Simulation summary

compound  symmetry  case  method  remark  substitution energy [eV]
KV3Sb5  P6/mmm  As substituting for Sb (3-fold site), 1 in 15  r2SCAN+SOC  -  -0.38
Ga₂AlPSb₂  Cm  Te dopant on a Sb site (TeSb), 1 of 10 replaced  DFT (r2SCAN)  doubtful  0.51
Co₆PtNi₂Al₃  P-1  Fe dopant on a Ni site (FeNi), 1 of 4 replaced  MACE-MPA-0 (machine-learned potential)  -  0.04
Ba₂ZrRhO₆  Fm-3m  Sc dopant on a Zr site (ScZr), 1 of 4 replaced  DFT-PBEsol  -  1.33
U₂Co₂In  P4/mbm  La dopant on a U site (LaU), 1 of 12 replaced  hybrid DFT (HSE06)  doubtful: it includes the strain energy of another functional's geometry  -0.71
CeMnNi₄  F-43m  K dopant on a Ce site (KCe), 1 of 4 replaced  DFT-PBEsol  -  4.62
delafossite LaCuO₂  -  Li dopant on a Cu site (LiCu), 1 of 8 replaced  r2SCAN+D3(BJ)-ATM  -  -1.85
cubic CdSe  F-43m  Pt dopant on a Cd site (PtCd), 1 of 16 replaced  mBEEF  doubtful: it includes the strain energy of another functional's geometry  3.12
CsHg₂InSe₄  I222  S dopant on a Se site (SSe), 1 of 16 replaced  DFT-PBEsol  -  -0.07
HfGeO₄  C2/c  Ag dopant on a Hf site (AgHf), 1 of 4 replaced  DFT (LDA)  doubtful: it includes the strain energy of another functional's geometry  14.14
tetragonal Zn₂TiO₄  -  Cu dopant on a Zn site (CuZn) (6-fold site), 1 of 8 replaced  r2SCAN+D3(BJ)  doubtful: it includes the strain energy of another functional's geometry  2.03
Sb₄Te₃  R-3m  Be dopant on a Sb site (BeSb) (6-fold site), 1 of 16 replaced  PET-OMat-S (machine-learned potential)  -  0.13
Ga₄AlAs₅  I-4  Sn dopant on an Al site (SnAl), 1 of 4 replaced  DFT-PBEsol  doubtful  1.22
Ba5Sr5Mg2  C2/m  Na substituting for Sr (13-fold site), 1 in 15  DFT-PBEsol  -  0.24
ZrS  I4₁md  Bi dopant on a Zr site (BiZr), 1 of 18 replaced  DFT (r2SCAN)  -  4.83
La8Sb5Te  I-4  Mo substituting for Sb (site 2 of 2), 1 in 10  DFT-PBEsol  -  4.36
MgNiP  P6₃/mmc  S dopant on a P site (SP), 1 of 8 replaced  DFT-PBEsol  -  -0.47
Nb₃MnS₆  P6₃22  Cu dopant on a Mn site (CuMn), 1 of 4 replaced  DFT-PBEsol  -  0.88
Sn₅BiSb₄  Fmmm  In dopant on a Sn site (InSn) (next to 1 Bi and 5 Sb), 1 of 15 replaced  DFT (r2SCAN)  -  -0.21
BaMgS₂O₈  R-3  Nb dopant on a S site (NbS), 1 of 8 replaced  DFT (LDA)  doubtful: it includes the strain energy of another functional's geometry  0.33
Hf3TiS5Se3  Cm  Sb substituting for Se (next to 2 Hf and 1 Ti), 1 in 9  r2SCAN+D3(BJ)-ATM  doubtful  2.73
Ca₄Au₅Si₃  Cm  Sb dopant on a Si site (SbSi) (site 3 of 3), 1 of 9 replaced  OFR2  doubtful: it includes the strain energy of another functional's geometry  -0.10
ZrP₂S₆  P4₂/m  Sn dopant on a P site (SnP), 1 of 8 replaced  r2SCAN+rVV10  -  1.88
LaGa3  C2/m  Sn substituting for Ga (site 3 of 3), 1 in 24  DFT-PBEsol  -  0.57
CaPtIn₅  P4/mmm  Ag dopant on an In site (AgIn) (11-fold site), 1 of 20 replaced  DFT (r2SCAN)  -  0.34
CdHgTe₂  P3m1  Cu dopant on a Cd site (CuCd) (site 3 of 3), 1 of 9 replaced  vdW-DF2  doubtful: it includes the strain energy of another functional's geometry  1.42
Pt₈In₂P  Cmmm  Ga dopant on an In site (GaIn), 1 of 6 replaced  SevenNet-l3i5 (machine-learned potential)  -  -0.17
hexagonal YSi₂  -  Sc dopant on an Y site (ScY), 1 of 8 replaced  DFT (r2SCAN)  -  0.68
Ti₄C₂SbP  P-6m2  Pb dopant on a Sb site (PbSb), 1 of 4 replaced  r2SCAN+SOC  -  0.27
TiIrCoSi  F-43m  Ge dopant on a Si site (GeSi), 1 of 8 replaced  MACE-MPA-0+D3(BJ) (machine-learned potential)  not the ground state  0.68
BaCaPt₂Ga₂  P-3m1  Mg dopant on a Ca site (MgCa), 1 of 4 replaced  PET-OMAD-S (machine-learned potential)  -  0.44
NiB₂SiO₆  R-3  Bi dopant on a Ni site (BiNi), 1 of 7 replaced  GAM  doubtful: it includes the strain energy of another functional's geometry  -0.43